At the DFT-HSE06 level, a Si atom (bonded to 4 O at 1.58 to 1.76 Å; 2.4 Å from the defect's centre; 6.0 Å into the amorphous SiO2 from the other interface) at interstitial H (charge +1; 4.9 Å into the amorphous SiO2 from the interface) in a stack of SiO2/strained-Si0.75Ge0.25(110) (in-plane lattice constant of Si) (remark: one small model of the interface) shows a ground-state IAO charge of Si of 1.86 e. According to DFT-HSE06, a Si atom (bonded to 3 O at 1.60 to 1.62 Å and 1 Si at 2.34 Å; bonded to the added O; 1.4 Å into the amorphous SiO2 from the interface) at a Si dangling bond (backed by two O and one Si) with added O (charge -1; 1.8 Å into the amorphous SiO2 from the interface) in a stack of SiO2-covered Si(110) (remark: one small model of the interface) has a ground-state IAO charge of Si of 1.51 e.